First-principles data

* reaction W((CH3)3CN)2(N(CH3)2)2* → W((CH3)3CN)2(N(CH3)2)* + N(CH3)2* on Si-terminated tetragonal WSi2(112): RPBE//rev-vdW-DF2 (remark: the saddle has no imaginary mode on a rigid slab; the surface itself rearranges; the barrier may be too low, as DFT didn't follow the whole path) reaction barrier measured from the adsorbed reactant 0.21 eV, E_TS relative to the gas-phase reactant 0.18 eV
* *CH3C(CH3)CH3 → *CH3C(CH2)CH3 + *H on the Al/Ru-terminated RuAl(110) facet: rev-vdW-DF2 (remark: this method missed its lab check) reaction barrier measured from the adsorbed reactant 0.01 eV
* the reaction SiBr2Cl* → SiBr2* + Cl* on Mo/Si-terminated tetragonal MoSi2(110): RPBE//rev-vdW-DF2 (remark: the saddle has no imaginary mode on a rigid slab) reaction barrier measured from the adsorbed reactant 0.28 eV
* reaction Ir(MeCp)(chd)* → Ir(MeCp)* + chd* on Ir(111) precovered with 5.6 CO per nm², 1.61 nm² cell, chd: 1,3-cyclohexadiene: RPBE//rev-vdW-DF2 (remark: includes a transfer of charge that depends on the cell, and is probably overstated; DFT didn't follow the whole path; the reactant is unbound in this method, so this means little) reaction barrier measured from the adsorbed reactant 1.90 eV
* reaction Ti(C6H6)2* → Ti(cyclo[CCHCHCHCHCH])(C6H6)* + H* on Si-terminated C54-TiSi2(111) precovered with 3.9 N(CH3)2 per nm², 1.82 nm² cell: r2SCAN+rVV10//rev-vdW-DF2 (remark: the same calculation in rev-vdW-DF2 missed its lab check on clean surfaces' barriers; the surface itself rearranges; the layer rearranges into a higher form than its reference, and a lower one may exist; the search may have missed a lower arrangement of the layer) reaction barrier measured from the adsorbed reactant 1.86 eV, E_TS relative to the gas-phase reactant 1.27 eV
* reaction (Cp)* → cyclo[CCHCHCHCH]* + H* on Si-terminated NiSi2(111) precovered with 7.8 O per nm², 1.15 nm² cell: rev-vdW-DF2 (remark: this method missed its lab check on clean surfaces' barriers; the surface itself rearranges; the layer rearranges into a lower form than its reference; the layer has a lower arrangement that the search missed; counts from the reactant's rearranged layer; the search may have missed a lower arrangement of the layer; may include a further rebuilding of the surface) reaction barrier measured from the adsorbed reactant 1.57 eV
* reaction Rh(CH2CHCHCH2)(Cp)* → Rh(CH2CHCCH2)(Cp)* + H* on Rh(111) precovered with 7.6 CO per nm², 1.57 nm² cell: rev-vdW-DF2 (remark: this method missed its lab check on clean surfaces' barriers; an adsorbate's ring lies on the surface, and has nearly left its metal) reaction barrier measured from the adsorbed reactant 1.32 eV
* SiH3–H bond-breaking step SiH4* → SiH3* + H* on Si-terminated TaSi2(10-12) with 7.9 CH3O nm⁻² preadsorbed, 1.53 nm² cell: rev-vdW-DF2 (remark: this method missed its lab check on clean surfaces' barriers; the surface itself rearranges; the layer rearranges into a lower form than its reference; an adsorbed state may be short-lived; it may split as it lands; the layer has a lower arrangement that the search missed; counts from the reactant's rearranged layer; the top may be too high, as its layer is in a higher form than the reactant's; the search may have missed a lower arrangement of the layer; may include a further rebuilding of the surface) reaction barrier measured from the adsorbed reactant 0.26 eV
* the reaction NiCp(NO)* → Ni(Cp)* + NO* on Ni/Si-terminated NiSi(111) precovered with 2.6 H per nm², 1.16 nm² cell: RPBE//rev-vdW-DF2 (remark: the layer rearranges into a higher form than its reference, and a lower one may exist) reaction barrier measured from the adsorbed reactant 0.00 eV, E_TS relative to the gas-phase reactant -0.51 eV, change in transition-state energy from the clean surface, with both energies relative to the gas 0.50 eV
* CH3CH2I* dissociation to CH3CHI* + H* on C6H6/Mo(110) with 1.7 C6H6 species/nm², 1.75 nm² cell: rev-vdW-DF2 (remark: this method missed its lab check on clean surfaces' barriers; only an estimate, as no saddle converged; a reactant or product has no intact minimum; further bonds break past the saddle) reaction barrier measured from the adsorbed reactant 0.20 eV
* dissociation of adsorbed SiH3OC(CH3)(CHC(CH3)(O)) into acac* and SiH3* on Ru(10-11), acac: acetylacetonate: rev-vdW-DF2 (remark: this method missed its lab check; a lower, chelated state may have been missed; the path may rise further; it probably has a faster way to split; only an estimate, as no saddle converged) reaction barrier measured from the adsorbed reactant 0.05 eV
* the reaction Al(CH3CH(CH2)CH3)3* → Al(CH3CH(CH2)CH3)2* + CH3CH(CH2)CH3* on Al/Ni-terminated NiAl(110) precovered with 1.8 CH2CHCH2 per nm², 1.64 nm² cell: r2SCAN+rVV10//rev-vdW-DF2 (remark: the same calculation in rev-vdW-DF2 missed its lab check on clean surfaces' barriers; the barrier may be too high, as the path starts above the reactants' lowest state; the saddle has no imaginary mode on a rigid slab; the layer rearranges into a higher form than its reference, and a lower one may exist) reaction barrier measured from the adsorbed reactant 0.44 eV
* Hf(HI)NI3(a) → HfNI3(a) + HI(a), HfN(100), Hf/N termination: optB88-vdW//rev-vdW-DF2 (remark: the same calculation in rev-vdW-DF2 missed its lab check; freeing the products takes more than this barrier; only an estimate, as no saddle converged; a reactant or product has no intact minimum) reaction barrier measured from the adsorbed reactant 0.30 eV
* NbCl5* → NbCl4* + Cl* on Si-terminated NbSi2(10-12) with 13.7 Si/nm² preadsorbed, 1.53 nm² cell: rev-vdW-DF2 (remark: this method missed its lab check on clean surfaces' barriers; a ligand has nearly left the adsorbed molecule; the layer has a lower arrangement that the search missed; the surface itself rearranges) reaction barrier measured from the adsorbed reactant 0.11 eV
* elementary step *PH → *H + *P on the Al-terminated (10-11) surface of Ni2Al3: rev-vdW-DF2 (remark: this method missed its lab check) reaction barrier measured from the adsorbed reactant 0.28 eV
* SiCl2SiCl3* → SiCl3* + SiCl2* on the Si-terminated HfSi(210) surface (b < c < a): optB88-vdW//rev-vdW-DF2 (remark: the same calculation in rev-vdW-DF2 missed its lab check; the saddle is mainly another motion than the bond's breaking; further bonds break past the saddle) reaction barrier measured from the adsorbed reactant 0.78 eV
* reaction SiH3Cl* → SiH3* + Cl* on Si-terminated PtSi(011) (axes b < a < c) precovered with 3.8 CH3 per nm², 1.58 nm² cell: rev-vdW-DF2 (remark: this method missed its lab check on clean surfaces' barriers) reaction barrier measured from the adsorbed reactant 0.51 eV, reverse activation barrier from the separately adsorbed products 1.90 eV, E_TS relative to the gas-phase reactant 0.16 eV, change in transition-state energy from the clean surface, with both energies relative to the gas 0.04 eV
* CH2CH(a) → CH2(a) + CH(a), CoSi2(110), Co/Si termination: RPBE//rev-vdW-DF2 reaction barrier measured from the adsorbed reactant 1.20 eV
* the reaction HCN* → CH* + N* on Al/Cu-terminated θ-CuAl2(101): RPBE//rev-vdW-DF2 (remark: the surface itself rearranges) reaction barrier measured from the adsorbed reactant 1.00 eV, E_TS relative to the gas-phase reactant 0.37 eV
* the reaction Sc(N(CH3)2)3* → Sc(CH3NCH2)(N(CH3)2)2* + H* on Sc/Si-terminated ScSi(010) (axes c < a < b): optB88-vdW//rev-vdW-DF2 (remark: the same calculation in rev-vdW-DF2 missed its lab check; the barrier may be too low, as DFT didn't follow the whole path) reaction barrier measured from the adsorbed reactant 0.79 eV, E_TS relative to the gas-phase reactant -3.25 eV
* reaction ScCp2Cl* → ScCpCl* + (Cp)* on Al/Sc-terminated Al3Sc(111) precovered with 3.4 CH3CH(CH2)CH3 per nm², 2.03 nm² cell: r2SCAN+rVV10//rev-vdW-DF2 (remark: the same calculation in rev-vdW-DF2 missed its lab check on clean surfaces' barriers; DFT didn't follow the whole path) reaction barrier measured from the adsorbed reactant 2.59 eV, E_TS relative to the gas-phase reactant 2.01 eV
* the reaction CCHCHCHCCHCHC* → CHCHCCHCHCHC* + C* on Pt(111): RPBE//rev-vdW-DF2 reaction barrier measured from the adsorbed reactant 1.47 eV
* the reaction Si2H6* → 2 SiH3* on Co/Si-terminated CoSi(100) precovered with 0.6 iPr-dad per nm², 1.56 nm² cell, iPr-dad: 1,4-diisopropyl-1,4-diazabutadiene: RPBE//rev-vdW-DF2 (remark: it may split as it lands) reaction barrier measured from the adsorbed reactant 0.59 eV